We ran r2SCAN+rVV10 on cubic Au (100) grown on orthorhombic In<sub>4</sub>Se<sub>3</sub> (010) and found that its shortest nearest-neighbour distance across the interface is 2.58 Å and its interface dipole is 0.649 eV.